1. the aqueous conversion of [Sc(NH3)(H2O)7]³⁺ (square antiprismatic, singlet) to [Sc(NH3)(H2O)5]³⁺ (octahedral, singlet), balanced by liquid water: ωB97M-V/SMD//B3LYP-D4 with no outer waters (remark: not checked against measurements) standard Gibbs energy difference (products − reactants) at 25 °C -7.4 kJ/mol
2. Y–O bond cleavage in YCl2(H2O)-OY(OH)2(H2O) (a cluster model of Y2O3) by HF in aqueous solution, 3 additional explicit water molecules, 1 M etchant, pathway in which the metal first binds the incoming group: ωB97M-V/SMD//B3LYP-D4 (remark: this method missed its lab check; includes the metal's uptake of water; the metal may hold too few waters; forms with a further bridge, which can be much lower, were left out) electronic energy of the product complex relative to the isolated reactants -166.4 kJ/mol